When orthorhombic SnSi2 (space group Imm2) (on the lattice of GeSi2) is calculated with PET-MAD-S 1.6 (machine-learned potential) (remark: without LO-TO splitting), the maximum zone-center phonon frequency (no LO-TO splitting) is 575 cm^-1.
We ran MACE-MPA-0 (machine-learned potential) on rhombohedral BaAl2ZrO6 (space group R32) (remark: without LO-TO splitting) and found that its maximum zone-center phonon frequency (no LO-TO splitting) is 730 cm^-1.
When hexagonal MoPt (space group P-6m2) (-1% biaxial strain in the (0001) plane) is calculated with DFT (PBEsol) (remark: without LO-TO splitting), the maximum zone-center phonon frequency (no LO-TO splitting) is 217 cm^-1.
When orthorhombic NiAl2 (space group Immm) (-2.4% biaxial strain in the (001) plane) is calculated with r2SCAN meta-GGA (remark: without LO-TO splitting), the maximum zone-center phonon frequency (no LO-TO splitting) is 440 cm^-1.